evGW0 from r²SCAN run on AlZnON (Pca21) finished: least direct gap by evGW0 = 4.66 eV